orthorhombic InAl₂As₃(110) slab (Cmc2₁), 12.3 Å film by WC → ionization energy 5.1 eV
orthorhombic IrCo₃Si₂ (Pmc2₁) by r2SCAN+rVV10 → density of states within about 0.4 eV of the Fermi level 0.587 states/eV per atom, spin polarisation near the Fermi level -38.56 %, largest spin moment on one atom 1.401 μB
orthorhombic SrZnGa₂(010) slab (Cmcm), 10.6 Å film by BEEF-vdW (remark: doubtful: it includes the strain energy of another functional's geometry) → surface energy 0.6 J/m²
cubic MnPd₂Sn(110) slab (Fm-3m), 8.9 Å film by r2SCAN meta-GGA → density of states within about 0.2 eV of the Fermi level 0.440 states/eV per atom, largest spin moment on one atom 4.480 μB